Computed values

Calculations on W(cyclo-CCHCHCHCH)* → W* + cyclo-CCHCHCHCH* on W(110) with harmonic transition-state theory on r²SCAN+rVV10//rev-vdW-DF2 (remark: the same calculation in rev-vdW-DF2 missed its lab check on barriers; an adsorbate's ring lies on the surface, and has nearly left its metal; no saddle, and the path may rise further) yield a lg(k_fwd/s⁻¹) at 200 °C of 7.8, a lg(k_fwd/s⁻¹) at 300 °C of 8.5 and a lg(k_fwd/s⁻¹) at 400 °C of 9.1. With r²SCAN+rVV10, we obtain for a surface Zr atom (bonded to 6 O, and to N of the adsorbate; 1.4 Å below the adsorbate-free surface's top heavy atom) beside intact adsorbed Hf(NMe2)4 on monoclinic ZrO2(-111) hydroxylated to 4.5 bridged OH groups/nm² (coverage = 0.75/nm2) (remark: a bond of the surface opens) a length of the shortest zirconium–oxygen bond of 2.07 angstrom, a largest bond length d(Zr–O) of 2.30 angstrom and a bond length between surface Zr and adsorbate N of 2.42 angstrom. Calculations on the etch reaction 1/2 Ga2O3(s) + 3 HCl(g) + PEt3(g) → GaCl3(PEt3)(g) + 1.5 H2O(g) of bulk Ga2O3 crystal in C2/m with HSE06-D3(BJ)//r²SCAN+rVV10 (remark: only r2SCAN+rVV10 has a lab check's verdict) yield an overall reaction energy per removed atom of -1.94 eV. With HSE06, we obtain for Ge_Al–Ga_Al in sapphire (Al2O3) (charge 0, spin 1/2, about C3 symmetry, nucleus: Ga with 6 O at 1.90 to 2.05 Å, part of the defect, 2.79 Å from the atom with the most spin) (remark: this charge is never the stable one; the isotropic part lacks core polarization) a smallest-magnitude principal value of the ⁶⁹Ga hyperfine tensor of -8.17 MHz, a gallium-69 hyperfine parameter along the principal axis of second-strongest coupling of -9.76 MHz and a ⁶⁹Ga A-tensor eigenvalue of largest magnitude of -9.76 MHz. With rev-vdW-DF2, we obtain for CH2CCHC adsorbed on Ir(111) precovered with 3.9 C per nm² (1.03 nm² cell) (remark: the search may have missed a lower arrangement of the layer) an adsorbate net charge from Bader charge analysis of -0.47 e, a work-function difference between the surface with and without the adsorbate of -0.63 eV and a highest harmonic wavenumber of the adsorbate of 3052 cm^-1. With ωB97M-V/SMD//B3LYP-D4, we obtain for the second intermediate in the aqueous cleavage of the Si-O bond of Si(OH)F2-OH by water (helped by H3PO4) (3 further explicit waters, etchant at 1 mol/L, associative path; at this point: adduct) (remark: a structure keeps a stray imaginary mode) a Si-O WBO (bond to leaving group) of 0.73, an IAO charge on the central Si atom of 1.96 e and an intrinsic atomic orbital (IAO) charge of the departing oxygen of -0.92 e. Calculations on Si_Al–O_N in AlN (charge -1, spin 1/2, about Cs symmetry, nucleus: Al with 1 O at 1.82 Å and 3 N at 1.90 to 1.98 Å, 2.87 Å from the atom with the most spin, mean of 2 alike) with PBEsol on HSE06 geometries (remark: the isotropic part lacks core polarization) yield an isotropic component of the aluminum-27 hyperfine interaction of 76.6 MHz and a ²⁷Al dipolar hyperfine coupling b (A∥ = a_iso + 2b) of 9.76 MHz. With HSE06-D3(BJ)//r²SCAN+rVV10 with a ωB97M-V cluster correction, we obtain for the reaction O-Mg(C5H5)* + H2 → O-MgH* + CpH (co-reactant's ligand exchange; following O-H* + MgCp2 → O-Mg(C5H5)* + CpH; the grafted Mg is bonded to one O and one OH of the surface) on α-cristobalite SiO2(101) with a single-silanol surface concentration of 4.9 × 10¹⁴ cm⁻² (slab area 1.63 nm² per cell) (remark: not checked against measurements) an E_ads before reaction (negative = bound) of -0.07 eV, a net energy change from isolated reactants to isolated products of 1.22 eV, a pre-desorption reaction energy E_rxn (vs. separated reactants) of 0.54 eV and a desorption energy of the gaseous byproduct of 0.68 eV. Calculations on P substituted at the Nb position in non-crystalline NbN (site-averaged) with RPBE on r²SCAN geometries (remark: not checked against measurements; a learned potential made the glass; some hops don't start from their lowest state; sites were chosen for an easy hop of the host's atom) yield a migration barrier into a neighboring Nb vacancy of 0.86 eV. Calculations on the band of the bend of SH bonded to Hf and Zn (the 3rd highest in wavenumber of 4 such; one mode per cell) at the reacting site after the step S-H* + HfCl4 → S-HfCl3* + HCl on ZnS(110) (B3 structure) with a partially dissociated H2S layer (1:1 with surface Zn, one-third present as SH + H) (supercell cross-section 1.2 nm²) with rev-vdW-DF2 (remark: not checked against measurements; the product may have lower forms) yield an infrared band strength per cell for out-of-plane polarisation of 0.2 km/mol. With r2SCAN, we obtain for an O atom (bonded to 3 Ga; 2.22 Å from the defect) at an O vacancy with one H 2.6 Å away (charge -1; as H on metal; the missing O was bonded to 3 Ga; the metals nearest to the vacant site are Ga at 1.4 Å, Ga at 1.6 Å, Ga at 2.2 Å, Ga at 3.4 Å and Zn at 3.4 Å) in amorphous Ga-Zn oxide (Ga:Zn = 2:1) (remark: such values missed their lab check; a learned potential made the glass; metals trap two of the electrons) a ¹⁷O quadrupole coupling constant (C_Q) of 6.18 MHz and a quadrupolar asymmetry parameter ηQ of 0.49. Calculations on the surface reaction Ni(CO)4_ads → Ni(CO)3_ads + CO_ads on Ni2Al3(10-11), Al termination with harmonic transition-state theory on r²SCAN+rVV10//rev-vdW-DF2 (remark: the same calculation in rev-vdW-DF2 missed its lab check on barriers; a bond is so stretched that an adsorbate may be little more than its pieces) yield a log₁₀(k_−1/s⁻¹), reverse step, per site with θ = 1 for each reacting adsorbate, T = 300 °C of 2.6. With RPBE, we obtain for migration of Au atoms through the bulk rhodium lattice (remark: the same calculation in r2SCAN missed its lab check) an E(substitutional Au) − E(most stable Au state there) of 0.00 eV and an energy of substitutional Au paired with an Rh-site vacancy, relative to the lowest-energy Au state there of 1.46 eV. Calculations on an N atom (bonded to 3 Si at 1.70 to 1.78 Å; 1.8 Å from the defect's centre; 3.7 Å into the amorphous Si3N4 from the interface at the N face (000-1) of GaN) at a Si dangling bond (backed by three N) (charge 0; spin moment 1 μB; 5.1 Å into the amorphous Si3N4 from the interface at the N face (000-1) of GaN) in a stack of Si3N4 on polar-face GaN with HSE06 (remark: one small model of the interface) yield a ground-state intrinsic atomic orbital charge q_IAO of N of -1.11 e. With r²SCAN+rVV10//rev-vdW-DF2, we obtain for the reaction Cu(P(CH3)3)(Cp)* → Cu(cyclo[CCHCHCHCH])(P(CH3)3)* + H* on Al-terminated θ-CuAl2(001) precovered with 6.0 C2H5 per nm² (cell cross-section 1.83 nm^2) (remark: the same calculation in rev-vdW-DF2 missed its lab check on clean surfaces' barriers; the barrier may be too high, as the path starts above the reactants' lowest state; the surface itself rearranges; the layer rearranges into a higher form than its reference, and a lower one may exist; the search may have missed a lower arrangement of the layer) a transition-state energy relative to the gas-phase reactant of 2.10 eV. With HSE06, we obtain for an O vacancy with 2 N in place of 2 O beside it near the interface of amorphous Al2O3 on β-Ga2O3(-201) (1.1 Å deep, β-Ga2O3 side of interface 1) (remark: one site in one model; involves a charge at which two N have bonded as N2 or its anion; the defect moves or rebonds away from this site; this method missed its lab check) an isotropic N-14 hyperfine coupling constant of the atom with the largest spin density, charge state +5 of 19.2 MHz.